formula, system, theory, remark, carbon–silicon bond length in the adsorbate [Å], silicon–hydrogen bond length in the adsorbate [Å]
SiH(CH3)3 adsorbed on Ru(0001) precovered with 11.8 Si per nm², 1.02 nm² cell, rev-vdW-DF2, the surface itself rearranges; the layer rearranges into a lower form than its reference, 1.88, 1.53
SiH(CH3)3(ads) on Ni(111), -, rev-vdW-DF2, -, 1.88, 1.50